| formula | system | theory | remark | result |
|---|---|---|---|---|
| interfacial N-vacancy–H complex in the coherently strained Al₀.₂₅Ga₀.₇₅N/GaN(0001) heterostructure | 1.0 Å into the Al0.25Ga0.75N from interface 1, the Ga face, (0001), of GaN against Al0.25Ga0.75N | DFT-r2SCAN | one site in one model; the passivant doesn't stay bonded at the defect; not checked against measurements | dissociation energy for release of a free H atom, defect charge q = +2 in both initial and final states 3.35 eV; H binding energy Eb (free-atom reference, EF at the GaN VBM, positive = bound) 3.26 eV; H removal energy referenced to the free atom at EF = (Ec + Ev)/2 of GaN (positive if bound) 2.08 eV |
| interfacial N dangling bond backed by two Si and one Ga, with H added, in Si₃N₄ on the polar faces of Al₀.₂₅Ga₀.₇₅N | a-Si₃N₄, 1.3 Å from interface 1 on metal-polar Al₀.₂₅Ga₀.₇₅N(0001) | HISS | one site in one model; a lower structure may be missing; a form with H as a separate proton is probably lower; not checked against measurements | H binding energy Eb (free-atom reference, EF at the Al₀.₂₅Ga₀.₇₅N VBM, positive = bound) 3.14 eV |
| C_O with added H near the a-SiO₂/a-InGaZnO₄ interface | d_int = 2.5 Å (in a-InGaZnO₄, from interface #2) | DFT-HSE06 | one site in one model; includes a wider rearrangement of the stack; an unsure charge correction; its depth differs with its charge; not checked against measurements | dissociation energy for release of a free H atom, defect charge q = +3 in both initial and final states 3.53 eV |
| O-deficient site (V_O) with added H close to the a-Al₂O₃/a-InGaZnO₄ interface | d_int = 2.5 Å (in a-InGaZnO₄, from interface #2) | DFT-HSE06 | one site in one model; the defect moves or rebonds away from this site; a lower state of another sort isn't counted; a lower structure may be missing; the passivant doesn't stay bonded at the defect; includes a wider rearrangement of the stack; not checked against measurements | H binding energy with EF at the valence band edge of a-InGaZnO₄ (free-atom reference, positive = bound) 4.99 eV; energy required to remove the H atom to a free atom, with the Fermi level at midgap of amorphous InGaZnO₄ 3.68 eV; E_bind of H (isolated-atom reference, positive = stable against loss of the atom), EF at the amorphous InGaZnO₄ CBM 2.37 eV |
| C dangling bond (backed by three Si, a C adatom on the hollow site) with added H near the interface of SiO2 on the polar faces of 4H-SiC (model 3) | d = 0.4 Å into a-SiO₂ from interface 1, 4H-SiC(0001) Si face / a-SiO₂ | HISS | one site in one model; a lower structure may be missing; the same calculation in HSE06 missed its lab check | dissociation energy for release of a free H atom, defect charge q = 0 in both initial and final states 4.75 eV; dissociation energy for release of a free H atom, defect charge q = -1 in both initial and final states 3.42 eV; BE vs. free H atom (EF at 4H-SiC VB edge, positive = bound) 4.45 eV; E_bind(H) (isolated-atom reference, exothermic positive, EF at midgap of 4H-SiC) 4.75 eV; binding energy relative to an isolated H atom with the Fermi level at the conduction band minimum of 4H-SiC (positive = bound) 3.68 eV |
| (V_N + H) near the interface of GaN(0001) with overlying Al₂O₃ | 0.9 Å from the Al₂O₃/N-face GaN(000-1) interface (interface 2), on the GaN side | DFT-r2SCAN | one site in one model; the passivant doesn't stay bonded at the defect; an unsure charge correction; not checked against measurements | dissociation energy for release of a free H atom, defect charge q = +2 in both initial and final states 3.61 eV |
| Si on Ga's site with added H near the interface of Al2O3 on cation-terminated In0.5Ga0.5As(001) | depth 3.7 Å in In₀.₅Ga₀.₅As from interface 1, upper cation-terminated In₀.₅Ga₀.₅As(001)/Al₂O₃ interface | HISS | one site in one model; the passivant doesn't stay bonded at the defect; includes a wider rearrangement of the stack; not checked against measurements | H binding energy Eb (free-atom reference, EF at the In₀.₅Ga₀.₅As VBM, positive = bound) 2.00 eV; H removal energy referenced to the free atom at EF = (Ec + Ev)/2 of In₀.₅Ga₀.₅As (positive if bound) 1.58 eV |
| an O vacancy with added H near the interface of amorphous SiO2 on β-Ga2O3(-201) | 1.0 Å into the β-Ga2O3 from interface 1 | HISS | one site in one model; the passivant doesn't stay bonded at the defect; its depth differs with its charge; not checked against measurements | dissociation energy for release of a free H atom, defect charge q = +1 in both initial and final states 4.47 eV; binding energy (positive if bound) relative to a free H atom (Fermi level at the CBM of β-Ga2O3) 2.08 eV |
| SiO₂/Si₀.₅Ge₀.₅(001) interface with the Si₀.₅Ge₀.₅ strained to Si | Si dangling bond (backed by two Si and one Ge, a centre of the Pb family) with added H near the interface, 0.9 Å from interface 1 on the Si₀.₅Ge₀.₅ side | DFT-HSE06 | one site in one model; a lower structure may be missing; this method missed its lab check | dissociation energy for release of a free H atom, defect charge q = 0 in both initial and final states 3.42 eV; H binding energy Eb (free-atom reference, EF at the Si₀.₅Ge₀.₅ VBM, positive = bound) 3.42 eV; H removal energy referenced to the free atom at EF = (Ec + Ev)/2 of Si₀.₅Ge₀.₅ (positive if bound) 3.36 eV; binding energy with respect to free atomic hydrogen for a Fermi level at the Si₀.₅Ge₀.₅ conduction-band edge (positive means favourable) 2.99 eV |
| near-interface V_Ga-H defect in an Al₂SiO₅/GaN(0001) stack | 3.5 Å from the Al₂SiO₅/Ga-face GaN(0001) interface (interface 1), on the GaN side | DFT-HSE06 | one site in one model; the defect moves or rebonds away from this site; includes a wider rearrangement of the stack; not checked against measurements | dissociation energy for release of a free H atom, defect charge q = +2 in both initial and final states 3.88 eV |
| C_O with added H near the a-Al₂O₃/a-In₃GaZn₂O₈ interface | d_int = 5.3 Å (in a-In₃GaZn₂O₈, from interface #1) | DFT-r2SCAN | one site in one model; includes a wider rearrangement of the stack; an unsure charge correction; the passivant doesn't stay bonded at the defect; its depth differs with its charge; not checked against measurements | H binding energy with EF at the valence band edge of a-In₃GaZn₂O₈ (free-atom reference, positive = bound) 4.37 eV; energy required to remove the H atom to a free atom, with the Fermi level at midgap of amorphous In₃GaZn₂O₈ 3.77 eV; E_bind of H (isolated-atom reference, positive = stable against loss of the atom), EF at the amorphous In₃GaZn₂O₈ CBM 3.18 eV |